Simulation summary

Within ωB97M-V//r2SCAN+rVV10, the reaction HfI2* + 2 F* → HfF2I2(g) at the added Hf atom (originally bonded to 6 F) on HfF4(100) with one added HfF4 unit (1.52 nm² cell) (remark: not checked against measurements) is found to have an etch product desorption energy of 2.06 eV.
Within DD-PBE0 on HSE06 geometries, the (Mo_In + Ga_In) complex in bixbyite In2O3 (space group No. 206) (charge +1, spin 1, on the In site with 6 O at a mean 2.18 Å and the In site with 6 O at a mean 2.19 Å, about C1 symmetry) is found to have a total gallium spin population of 0.01 electrons, a total indium spin population of 0.06 electrons, a total molybdenum spin population of 1.62 electrons and a total oxygen spin population of 0.31 electrons.
dissociation of adsorbed SiH4 into SiH3* and H* on Si-terminated TaSi2(10-12) bearing 7.9 CH3 per nm² (A = 1.53 nm²) was studied in harmonic transition-state theory on rev-vdW-DF2 (remark: this method missed its lab check on clean surfaces' barriers; the surface itself rearranges; the layer rearranges into a higher form than its reference, and a lower one may exist; it may split as it lands; the layer has a lower arrangement that the search missed), where its base-10 logarithm of the forward reaction rate constant in s⁻¹ at 200 °C equals 11.2, its base-10 logarithm of the forward reaction rate constant in s⁻¹ at 300 °C equals 11.5 and its base-10 logarithm of the forward reaction rate constant in s⁻¹ at 400 °C equals 11.8.
the gas-phase dissociative ionization e⁻ + VCl3(OSiMe3) → VCl2(OSiMe3) + Cl⁺ + 2 e⁻ was studied in ωB97M-V//ωB97X-D3(BJ) (remark: not checked against measurements), where its 0 K thermochemical threshold energy equals 15.99 eV.
The (V_Ga + O_As) complex in cubic GaAs (overall spin moment 1 μB when the defect charge is -1, 0 μB when it is -2) was studied in DD-r2SCAN (remark: such values missed their lab check), where its vertical emission energy for recombination of a conduction band electron with the defect in charge state -1 equals 0.60 eV, its vertical photoionization energy for electron emission from charge state -2 equals 0.96 eV, its Eem for hole capture at q = -2 (vertical, if radiative) equals 0.39 eV and its vertical photoionization energy for hole emission from charge state -1 equals 0.74 eV.
three-step thermal ALD of MoSi2 (MoCl4 pulse, then SiH4 pulse, then H2 pulse) on Si-terminated hexagonal MoSi2(10-11) (doses: 10 Pa for 2 s then 100 Pa for 10 s then 100 Pa for 10 s, with 5 s purges) was studied in a mean-field microkinetic model on optB88-vdW//rev-vdW-DF2 (worse than guessing on published processes) (remark: this model missed its lab check; some by-products' volatility is assumed; saturation is unsure, as dense layers rebuild the surface; a dose's limit may be the assumed depth at some temperatures), where its T_min of the ALD window (scan range 50–400 °C) equals 200 °C and its upper temperature limit of the ALD window (scanned from 50 to 400 °C) equals 400 °C.
A Hf atom (bonded to 5 O at 2.03 to 2.27 Å and 1 S at 2.48 Å; 2.0 Å from the defect's centre; 2.2 Å into the amorphous HfO2 from the interface) at an O vacancy (charge 0; 1.1 Å into the amorphous HfO2 from the interface) in a stack of amorphous HfO2 on single-layer MoS2 was studied in r2SCAN ΔSCF on HSE06+D3(BJ) geometries (remark: atoms' shifts narrowly missed their lab check; one small model of the interface; includes a wider rearrangement of the stack; atoms move off their sites; the frozen core made Hf's shifts 21% too large in test molecules), where its core-level shift (CLS) of Hf 4f from its mean binding energy inside the pristine (defect-free) amorphous HfO2 equals -0.14 eV.
Within harmonic transition-state theory on rev-vdW-DF2, the reaction SiH3CH3* → CH3* + SiH3* on Ni-terminated δ-Ni2Si(100) (axes b < a < c) precovered with 2.9 PF3 per nm² (A = 1.05 nm²) (remark: this method missed its lab check on clean surfaces' barriers; the barrier may be too high, as the path starts above the reactants' lowest state; the layer rearranges into a higher form than its reference, and a lower one may exist) is found to have a log10 of the unblocked reaction probability per gas-surface encounter at 300 °C (no blocking by the layer) of -1.4.
Sn diffusion within the Σ5 symmetric tilt grain boundary with (210) boundary plane and [001] tilt axis in fcc Rh was studied in r²SCAN (remark: this method missed its lab check), where its segregation energy relative to the most stable site in bulk Rh (negative = favourable) equals -0.59 eV.
interstitial H at the interfaces of Si3N4 on both polar surfaces of GaN (3.7 Å from interface 1 on the GaN side, Ga-polar GaN(0001)/Si3N4, bound to 1 N in the +1 charge state and 2 Ga in the -1 state) was studied in TASK (remark: one site in one model; a metastable level in HSE06; the H stays a proton, with its electrons on the stack's own atoms; its depth differs with its charge; the same calculation in HSE06 missed its lab check), where its (0/-1) charge transition level above the VBM of GaN equals 1.82 eV.
the reaction Ni(PF3)4(g) + 1/3 Si3H8(g) → NiSi(s) + 4 PF3(g) + 4/3 H2(g), per Ni(PF3)4 consumed was studied in r2SCAN+rVV10//rev-vdW-DF2 (remark: this method missed its lab check, putting depositions too far uphill), where its ΔG_rxn (200 °C, each gas at 1 bar) equals -1.61 eV, its ΔG_rxn (300 °C, each gas at 1 bar) equals -2.18 eV and its ΔG_rxn (400 °C, each gas at 1 bar) equals -2.74 eV.
the reaction SiHI* → SiH* + I* on Si/Ti-terminated Ti5Si3(0001) was studied in harmonic transition-state theory on RPBE//rev-vdW-DF2 (remark: the program warned about an electronic state; the barrier may be far too high, as the top wasn't joined to the reactant; no saddle, as the path falls straight to the products), where its base-10 logarithm of the forward reaction rate constant in s⁻¹ at 200 °C equals 4.5, its base-10 logarithm of the forward reaction rate constant in s⁻¹ at 300 °C equals 5.9, its base-10 logarithm of the forward reaction rate constant in s⁻¹ at 400 °C equals 6.9 and its log10 of the reverse rate constant in s⁻¹ at 300 °C, per site at unit coverages equals -1.9.
The band of the antisymmetric C-H stretch of CH3 bonded to N (the 3rd highest in wavenumber of 3 such; one mode per cell) at the reacting site after the step N-H* + Hf(NMe2)4 → N-Hf(NMe2)3* + HNMe2 on (10-10) surface of β-Si3N4 bearing 4.5 NH2 and 4.5 NH per square nanometer (simulation cell of 1.3 nm²) was studied in GGA-PBEsol (remark: not checked against measurements; the product may have lower forms; rough, from few k-points), where its infrared band strength per cell, summed over the two in-plane axes equals 140 km/mol.
Within PBEsol ΔSCF on r2SCAN+rVV10 geometries, a C atom (in C8H24N4Ta; bonded to 3 H and N; C-N 1.45 Å; one of 2 alike) of the adsorbed product of the step Ta(NMe2)5 → Ta(NMe2)4* + NMe2* on TiO2(101) (anatase, clean surface) (adsorption density 0.86 nm⁻²) (remark: not checked against measurements; the product may have lower forms) is found to have a C 1s XPS binding-energy shift relative to C bonded to 3 H and N in gas-phase pentakis(dimethylamino)tantalum of 0.83 eV.
the gas-phase dissociative ionization e⁻ + Y(NMe2)2(OH) → Y(NMe2)(OH) + NMe2⁺ (rearranged) + 2 e⁻ was studied in r2SCAN-D4//ωB97X-D3(BJ) (remark: not checked against measurements), where its 0 K thermochemical threshold energy equals 9.24 eV.
H2F3⁻-induced silicon–oxygen bond cleavage in Si(OH)3–OB(OH)3⁻ (a molecular model of borosilicate glass) in aqueous medium (3 additional explicit H₂O, etchant at 1 mol L⁻¹, associative reaction path) was studied in r2SCAN-D4/SMD//B3LYP-D4 (remark: this method missed its lab check; the change with temperature is unreliable; continuum solvation is poor at so high a charge), where its log10 of the reaction rate per bond in 1/s from the Eyring equation at 80 °C with 1 M etchant equals 5.7.